| compound | space group | theory | remark | ΔE_mix vs. P63mc InP and P63mc AlP [meV per atom] |
|---|---|---|---|---|
| monoclinic ordered Al₀.₇₅In₀.₂₅P | Cm | DFT-LDA | doubtful: it includes the strain energy of another functional's geometry | 12.98 |